DFT results

Crystal  Case  Method  Shortest bond from adsorbate C to surface Ir [Å]  Shortest bond from adsorbate I to surface Ir [Å]  Longest C-H bond length within the adsorbate [Å]  C-C bond length within the adsorbate [Å]  C-I bond length within the adsorbate [Å]
CH2CH2I adsorbed on Ir(111) precovered with 2.9 PF3 per nm²  1.03 nm² cell  rev-vdW-DF2  2.14  2.70  1.11  1.48  2.27